r²SCAN molecular dynamics run on silicon carbide (SiC) (P6_3mc, No. 186), Si primary knock-on atom (PKA), 4H polytype, on one of the polytype's inequivalent sites, bonded to 4 C, 192-atom cell at 0 K, kicked along [0.71 0.07 -0.78 1], 22° from pointing at a bonded neighbour, on a line that passes 0.7 Å from the C atom 1.8 Å ahead, one trajectory after a recoil of 67.5 eV finished: kinetic energy of the primary knock-on atom at 3.67 fs = 53.50 eV, kinetic energy of the primary knock-on atom at 5.32 fs = 38.34 eV, kinetic energy of the primary knock-on atom at 7.17 fs = 29.42 eV, kinetic energy of the primary knock-on atom at 11.22 fs = 23.04 eV, kinetic energy of the primary knock-on atom at 16.64 fs = 18.79 eV, kinetic energy of the primary knock-on atom at 24.56 fs = 4.64 eV
r²SCAN molecular dynamics run on Si (Fd-3m), recoiling Si atom, bonded to 4 Si, 144-atom cell at 0 K, kicked about 3° off [110], 37° from pointing at a bonded neighbour, on a line that passes 0.2 Å from the Si atom 3.8 Å ahead, one trajectory after a recoil of 14.3 eV finished: kinetic energy of the primary knock-on atom at 38.33 fs = 3.28 eV, kinetic energy of the primary knock-on atom at 57.59 fs = 1.37 eV, kinetic energy of the primary knock-on atom at 85.37 fs = 0.17 eV